Simulation summary

Mg3S2Se (P-6m2) by LDA → calculated band gap 1.83 eV
ZrW2TiSi4 (Pm), +1.5% shear strain between [010] and [001] by PBEsol → calculated band gap 0.00 eV
HCdOBr (P63mc), on the lattice of HCdOCl by GW (G0W0 from PBE) → calculated band gap 3.27 eV
GaP (R-3m) by GW (G0W0 from PBE) → calculated band gap 1.30 eV; vs experimental value: GaP (sphalerite, F-43m): band gap = 2.35 eV (298 K)
Pb8Se7Te (C2/m) by HSEsol → calculated band gap 0.69 eV
zinc-blende ZnS (F-43m), +1.5% shear strain between [110] and [001] by GW (G0W0 from LDA) → calculated band gap 3.35 eV; vs experimental value: unstrained ZnS (zincblende, F-43m): band gap = 3.8 eV (direct)
PbZn2Se3 (Immm) by PBE → calculated band gap 0.00 eV
ZrNb2N3 (P-3m1), at 4 GPa by PBE → calculated band gap 0.00 eV
Cs2Ge2Cl3Br3 (Cm), +0.75% shear strain between [001] and [010] by revPBE → calculated band gap 0.26 eV
Cu4Cl3Br (P3m1), +2.4% uniaxial strain along [1-100], other dimensions held by GFN1-xTB (tight binding) → calculated band gap 1.79 eV
CsSnI2Br perovskite (P4/mmm) by B3PW91 → calculated band gap 1.36 eV; vs experimental value: CsSnI2Br (phase not stated): optical gap = 1.37 eV (Tauc plot)
Ti2Fe4SnC (P4/mmm), at 8 GPa by revTPSS → calculated band gap 0.00 eV
InGaAlAs3 (Imm2) by HSE06@PBE → calculated band gap 1.21 eV
GaAlN2 (P3m1) by SCAN → calculated band gap 3.47 eV
Sc3InAlN5 (R3m) by r²SCAN+rVV10 → calculated band gap 1.27 eV
Ba2LaNbO6 (Fm-3m) by r2SCAN → calculated band gap 3.57 eV